Relaxed structures from a DFT study of the gas-phase oxidative addition Pt(CH3)2(CO) + GeH4 → PtH(GeH3)(CH3)2(CO)

They can include metastable forms and fragments. Learned potentials proposed many of the starting structures.

A free molecule (3 C, 1 Ge, 10 H, 1 O and 1 Pt atoms, singlet), relaxed in ωB97X-D3(BJ):
16
pbc="F F F"
Pt -0.048 0.461 0.245
C -1.481 1.27 -1.033
H -2.431 1.528 -0.542
H -1.69 0.584 -1.867
H -1.054 2.195 -1.457
C 0.783 -0.322 -1.491
H 1.773 -0.785 -1.349
H 0.892 0.478 -2.24
H 0.11 -1.083 -1.92
C -0.937 1.26 1.773
O -1.486 1.733 2.647
Ge 0.997 -1.521 1.405
H 2.383 -2.021 0.978
H -0.083 -2.445 0.831
H 0.901 -1.484 2.938
H 1.372 0.152 1.081
